Calculations on an O atom (neighbours Ga at 1.82 Å (which has 5 O), Zn at 1.94 Å (4 O), In at 2.09 Å (5 O); 2.69 Å from the defect) at an O vacancy holding one H (charge -1; as H on metal; the missing O was bonded to 2 In and 2 Zn; nearest metals Zn at 1.6 Å, Zn at 2.2 Å, In at 2.3 Å, In at 2.6 Å and Zn at 3.1 Å) in a-InGaZnO4 with HSE06 on r2SCAN geometries (remark: such values missed their lab check; a learned potential made the glass; it may ionize in a larger cell; metals trap two of the electrons, and in HSE06 such forms are almost never as stable as charge +1; includes a lasting rearrangement of the glass) yield a quadrupole coupling C_Q of ¹⁷O of 5.85 MHz and a field-gradient asymmetry η of 0.37.